Simulation summary

With LAK on r²SCAN geometries, we obtain for an O atom (bonded to 1 In, 1 Ga and 2 Zn; to 1 In, 1 Ga and 1 Zn without the defect; 3.75 Å from the defect) at interstitial H (charge +1; as a hydroxyl; nearest metals Zn at 2.2 Å, Zn at 2.4 Å, In at 2.5 Å, Ga at 2.7 Å and Ga at 2.8 Å) in amorphous-phase InGaZnO4 (remark: such values missed their lab check; a learned potential made the glass) a ¹⁷O QCC (C_Q) of -2.79 MHz.